Simulation summary

- Mg₂NbN₃ in C2/c, monoclinic: DFT (r2SCAN) lattice thermal conductivity along the most conductive direction at 300 K (BTE, r2SCAN) 31.97 W/m·K, κ_L (avg., isotopically pure, 300 K, r2SCAN-BTE) 20.22 W/m·K, 4ph scattering rate Γ_4ph normalised by the total rate for heat-carrying modes at 300 K (BTE with r2SCAN force constants) 4.3 %, phonon mean free path at 50% cumulative lattice thermal conductivity at 300 K (BTE, r2SCAN) 107.3 nm, lattice thermal conductivity along the a axis at 300 K from the Boltzmann transport equation with r2SCAN 27.28 W/m·K, component of the lattice thermal conductivity tensor along b at 300 K (DFT-r2SCAN, BTE) 13.96 W/m·K
- spinel nickel germanate, temperature: 300, mass of: Ge, mass: 28.1: Boltzmann equation in r2SCAN+U, with Ge's mass set to 28.1 (remark: without scattering by spins) r2SCAN+U Boltzmann-transport lattice thermal conductivity κ_lat at 300 K, averaged over x, y and z, with the mass of one element artificially changed 33.81 W/m·K, lattice thermal conductivity along the most conductive direction at 300 K from the Boltzmann transport equation (r2SCAN+U, atomic mass of one element changed) 33.81 W/m·K, lattice thermal conductivity along the least conductive direction at 300 K (BTE, r2SCAN+U, atomic mass of one element modified) 33.81 W/m·K, lattice thermal conductivity anisotropy ratio κ_max/κ_min at 300 K (BTE, r2SCAN+U, one element's mass changed) 1.00, average isotopically pure lattice thermal conductivity at 300 K (BTE, r2SCAN+U, atomic mass of one element modified) 34.76 W/m·K, a-axis lattice thermal conductivity at 300 K (BTE, r2SCAN+U, atomic mass of one element modified) 33.81 W/m·K
- LiBiPd₂O₄ in P4/nmm, tetragonal: DFT (r2SCAN) lattice thermal conductivity along the most conductive direction at 300 K (BTE, r2SCAN) 16.01 W/m·K
- Ba2La2Se5 in Cmcm: r2SCAN+rVV10 density 5.21 g/cm^3, signed distance to the hull of all other phases (positive above) 53 meV atom⁻¹, crystal binding energy relative to isolated atoms 5.27 eV/atom
- InAlSb₂ in P4̄m2, tetragonal: DFT (r2SCAN) lattice thermal conductivity along the most conductive direction at 300 K (BTE, r2SCAN) 18.46 W/m·K
- CaNdAlO₄ in I4mm, tetragonal, (1 0 1) face: r2SCAN+rVV10 surface energy per unit area 1.80 J/m²
- zinc-blende GaP in F-43m, temperature: 300: Boltzmann equation in PET-MAD, on a structure that the potential relaxed and DFT didn't κ_C/(κ_P + κ_C) at 300 K (phonon BTE, ML potential) 0.70 %, relative contribution of four-phonon processes to the scattering of heat-carrying modes at 300 K, from the Boltzmann transport equation with a machine-learned potential 19.5 %, Λ_50 at 300 K (phonon BTE, MLIP) 613.4 nm, BTE-calculated a-axis lattice thermal conductivity κ_L at T = 300 K using a machine learning potential (MLP) 88.39 W/m·K, κ_ph,b (300 K, MLIP + BTE) 88.39 W/m·K, lattice thermal conductivity along the c axis at 300 K (BTE, MLIP) 88.39 W/m·K; vs observed: thermal conductivity = 110 W/(m K) (298 K, undoped), thermal conductivity = 0.8 W/(cm K)
- Y₅Ni₂Bi in I4/mcm, tetragonal: the bands' velocities (r2SCAN, with PBEsol's spin-orbit correction) plasma energy ħω_p (r2SCAN) 1.76 eV